Simulation summary

[r2SCAN+U] Ac3Zn2MnO9 (P-3m1): magnetisation = 0.25 T, spin polarisation at Fermi level = -100 %
[r2SCAN] Sc5ZrIn4 (P4/mmm): magnetisation = 0.019 T, spin polarisation at Fermi level = 1 %